Calculated properties

## bixbyite In2O3 (space group Ia-3), N on O's site next to interstitial F, charge -1, spin 1/2, about C1 symmetry, nucleus: In with 5 O at 2.14 to 2.29 Å and 1 N at 2.18 Å, 2.18 Å from the atom with the most spin
DD-PBE0 on HSE06 geometries results
remark: a lower, rearranged state exists; the isotropic part lacks core polarization
A_iso(¹¹⁵In): -161 MHz
axial component of the ¹¹⁵In hyperfine tensor, (A∥ − a_iso)/2: -3.37 MHz

## IGZO (InGaZnO4) (space group P2/m, #10), O interstitial, Ga and Zn ordered in rows, charge +1, spin 1/2, about Cs symmetry, nucleus: In with 6 O at 2.14 to 2.26 Å, 5.71 Å from the atom with the most spin, mean of 2 alike
DD-PBE0 on HSE06 geometries results
remark: the state is in doubt; the isotropic part lacks core polarization
A_iso(¹¹⁵In): -7.79 MHz
axial component of the ¹¹⁵In hyperfine tensor, (A∥ − a_iso)/2: 0.52 MHz